Computed values

Task: estimate the rev-vdW-DF2 result for the band of the C-H stretch of CH3 bonded to N (the higher in wavenumber of 2 such; 2 modes per cell) at the reacting site before the step NMe2* → MeN=CH2* + H* (earlier: NMe2 is adsorbed alone) on bare (110)-oriented Mo (1.1 nm² cell) (remark: not checked against measurements).
Answer: infrared intensity (per cell, field normal to the surface) 60 km/mol

Q: What does r²SCAN+rVV10 give for Y-doped antipolar orthorhombic Pbca ZrO<sub>2</sub> with 12.5% Y on the cation sites and 3.12% charge-compensating O vacancies on the O sites (clamped to the polar phase's (001) plane at -2% biaxial strain, in its own lowest orientation, one quasi-random Zr28Y4O62 cell)?
A: The mean Bader charge of Y is 2.25 e, the mean Bader charge of Zr is 2.68 e and the mean Bader charge of O is -1.35 e.

Task: estimate the DD-PBE0 on HSE06 geometries result for the hafnium–titanium complex (HfAl–TiAl) in wurtzite AlN (charge +1, spin 1/2, about Cs symmetry, nucleus: Ti with 4 N at 1.94 to 2.08 Å, part of the defect and with the most spin) (remark: not checked against measurements).
Answer: quadrupole coupling eQVzz/h of ⁴⁷Ti -31.4 MHz

Task: estimate the ωB97M-V/SMD//B3LYP-D4 result for the Hf(OH)<sub>3</sub>-NH<sub>2</sub> + HF/H<sub>3</sub>O⁺ reaction (aq, Hf–N cleavage, cluster model of oxidized Hf nitride surface) (3 further explicit waters, etchant at 1 mol/L, its parts already together, a path on which the metal first binds the new group) (remark: this method missed its lab check; includes the metal's uptake of water; the metal may hold too few waters).
Answer: Gibbs energy of the reactant complex relative to the separated reactants (25 °C) -171.3 kJ/mol, Gibbs energy of the first transition state relative to the separated reactants (Hf-F forms, 25 °C) -132.3 kJ/mol, Gibbs energy of the intermediate relative to the separated reactants (with the bond whole and a new group other than water on the metal, 25 °C) -204.6 kJ/mol, Gibbs energy of the second transition state relative to the separated reactants (Hf-N breaks, 25 °C) -164.4 kJ/mol and Gibbs energy of the product complex relative to the separated reactants (25 °C) -215.9 kJ/mol

Task: estimate the PBE0-D3(BJ) on r²SCAN+rVV10 geometries result for the reaction Si-O + CH3OH → Si-OCH3 + H-O of one molecule with one Si-O bond in amorphous HfSiO4 (at one 1.66 Å bond picked as typical, with the attacked Si bonded to 4 O, and the leaving O to 1 Si and 2 Hf at angles of 100° and 101° to the bond) (remark: barely checked against measurements; a learned potential made the glass; other bonds change too; probably about 0.2 eV too low, to judge by coupled cluster on molecules; the search is unsure in glasses with a metal; the highest of 2 saddles; includes the molecule's move from another atom, where it may react more easily; a higher saddle may lie on the way).
Answer: activation barrier (from the molecule's lowest state beside the bond) 2.11 eV

Task: estimate the r²SCAN+rVV10 result for an unsupported 6-cation-layer Hf<sub>0.5</sub>Zr<sub>0.5</sub>O<sub>2</sub> (-111) slab cleaved from the monoclinic P21/c phase (Hf and Zr in alternate planes, bare, doped with 2 Dy for Hf and 1 O vacancy per 44 Å² cell, dopants in the middle layers) (remark: not checked against measurements).
Answer: mean change on doping in the bond vectors of cation layer 1 (counted from the surface, mean of both faces) 0.06 Å, mean change on doping in the bond vectors of cation layer 2 (counted from the surface, mean of both faces) 0.09 Å and mean change on doping in the bond vectors of cation layer 3 (counted from the surface, mean of both faces) 0.31 Å

Q: What does transition-state theory on HSE06-D3(BJ)//r²SCAN+rVV10 give for the ligand transfer F* + Hhfac → hfac* + HF, which hands hfac to a top Sn atom (originally bonded to 5 O and 1 F) on fluorinated rutile SnO2(110), with 9.3 F per nm² (1.29 nm² cell) (remark: r2SCAN+rVV10 missed its lab check on barriers; a lower path may exist; sensitive to the slab's thickness)?
A: The log10 of the rate constant of crossing the barrier in s⁻¹ (from the adsorbed state, 150 °C) is 0.5, the log10 of the rate constant of crossing the barrier in s⁻¹ (from the adsorbed state, 250 °C) is 2.8 and the log10 of the rate constant of crossing the barrier in s⁻¹ (from the adsorbed state, 350 °C) is 4.3.

Q: What does GGA-PBEsol give for the band of the wag of NH2 bonded to Si (2 modes per cell) at the reacting site after the step N-H* + HfCl4 → N-HfCl3* + HCl on Si(100)-(2×1) with 0.5 ML NH<sub>2</sub> and 0.5 ML H (one of each on every dimer, NH<sub>2</sub> all on one side of the row) (1.2 nm² cell) (remark: the product may have lower forms)?
A: The harmonic wavenumber (intensity-weighted mean) is 497 cm-1.

Task: estimate the binary-encounter-Bethe (BEB) theory on G0W0 levels//ωB97X-D3(BJ) result for gaseous HfF4(CO) (name: carbonyltetrafluorohafnium) (remark: not checked against measurements).
Answer: peak total electron-impact ionization cross section 10.9 Å² and electron energy at the peak of the ionization cross section 111 eV

Task: estimate the HSE06-D3(BJ)//r²SCAN+rVV10 result for the reaction O-H* + AlBr3 → O-AlBr2* + HBr (first ligand exchange) on monoclinic HfO<sub>2</sub>(-111) hydroxylated to 2.3 terminal OH/nm² and 2.3 bridging OH/nm² (1.31 nm² cell) (remark: not checked against measurements; other bonds change too).
Answer: reaction energy (from the separated reactants to the separated products) -2.26 eV

Task: estimate the optB88-vdW//rev-vdW-DF2 result for the reaction Ni(dmap)2* + H* → Ni(dmap)* + Hdmap* on Al-terminated NiAl(100) (Hdmap: 1-dimethylamino-2-propanol, dmap: 1-dimethylamino-2-propoxide) (remark: this method puts whole depositions too far uphill; a bond is so stretched that an adsorbate may be little more than its pieces).
Answer: reaction energy (each species adsorbed separately) 0.97 eV

Task: estimate the HSE06-D3(BJ)//r²SCAN+rVV10 result for the ligand transfer F* + Al(CH3)3 → CH3* + AlF(CH3)2, which hands CH3 to a top Zr atom (originally bonded to 6 F) on β-phase ZrF<sub>4</sub>(-111) (1.80 nm² cell) (remark: not checked against measurements).
Answer: energy of the most strongly bound state found (relative to the separated reactants) -1.55 eV and reaction energy (from the most strongly bound state found to the separated products) 1.88 eV